Computed values

TaNbS2Te2 (P-6m2, no. 187)
functional: optB86b-vdW
DOS within ~0.2 eV of EF: 1.097 states/eV per atom

D023 ZrAl3 (I4/mmm)
functional: r2SCAN meta-GGA
DOS within ~0.2 eV of EF: 0.251 states/eV per atom

CaGa2 intermetallic (P6_3/mmc, no. 194), under 2 GPa
functional: DFT (PBEsol)
DOS within ~0.2 eV of EF: 0.120 states/eV per atom

rock-salt AgF
functional: DFT-LDA
remark: doubtful
DOS within ~0.2 eV of EF: 0.270 states/eV per atom

In5Sn intermetallic (R32, no. 155), (0001) biaxial strain, ε = -2%
functional: r2SCAN+rVV10+SOC
remark: doubtful: the k-mesh, or the interpolation on it, may be too coarse
DOS within ~0.2 eV of EF: 0.501 states/eV per atom

MnPtAs (manganese platinum arsenide) (F-43m, no. 216)
functional: DFT (PBEsol)
DOS within ~0.2 eV of EF: 0.266 states/eV per atom
⟨vF⟩: 6.365 10⁵ m/s
spin polarization ratio near the Fermi energy: 89.46 %
arithmetic mean of the Voigt and Reuss shear moduli: 18.40 GPa
Hill-averaged Young's modulus: 52.91 GPa
C11: 154.5 GPa

HfZrIn intermetallic (Ima2, no. 46)
functional: DFT (PBE)
DOS within ~0.2 eV of EF: 0.889 states/eV per atom

WHfS2Te2 (P-6m2, no. 187), (0001) biaxial strain, ε = -1%
functional: rev-vdW-DF2
DOS within ~0.2 eV of EF: 0.511 states/eV per atom

In2Mn2N3Cl3 (P-6m2)
functional: r2SCAN meta-GGA
DOS within ~0.2 eV of EF: 0.129 states/eV per atom
spin polarization ratio near the Fermi energy: 41.95 %
max. atomic spin moment ms: 3.800 Bohr magnetons

InBiS2 (indium bismuth sulfide) (P-6m2, no. 187), under 1.5 GPa
functional: AM05
remark: doubtful
DOS within ~0.2 eV of EF: 0.222 states/eV per atom

W3Mo3B2P2 (Amm2), +1% biaxial strain in the (001) plane
functional: DFT (PBEsol)
DOS within ~0.2 eV of EF: 0.548 states/eV per atom
elastic strain energy: 3.466 meV atom⁻¹
mean biaxial stress (tension positive): 4.298 GPa

HgBiO2 (mercury bismuth oxide) (P4mm, no. 99)
functional: PBE+U+D3
DOS within ~0.2 eV of EF: 0.993 states/eV per atom
⟨vF⟩: 1.630 10⁵ m/s

RhPt2Te6 (rhodium platinum telluride) (C2/m, no. 12)
functional: r2SCAN meta-GGA
DOS within ~0.2 eV of EF: 0.215 states/eV per atom

PtNi3SiGe3 (Pm, no. 6), (001) biaxial strain, ε = -1%
functional: DFT (PBE)
DOS within ~0.2 eV of EF: 0.311 states/eV per atom
elastic strain energy: 2.158 meV atom⁻¹
mean biaxial stress (tension positive): -2.304 GPa

VH (vanadium hydride) (Fm-3m, no. 225), in the NiH lattice
functional: revPBE
DOS within ~0.2 eV of EF: 0.711 states/eV per atom
⟨vF⟩: 3.426 10⁵ m/s

CoPtPdAg intermetallic (Pmmm, no. 47)
functional: r2SCAN meta-GGA
DOS within ~0.2 eV of EF: 0.698 states/eV per atom
⟨vF⟩: 4.656 10⁵ m/s
spin polarization ratio near the Fermi energy: -54.60 %
max. atomic spin moment ms: 2.298 Bohr magnetons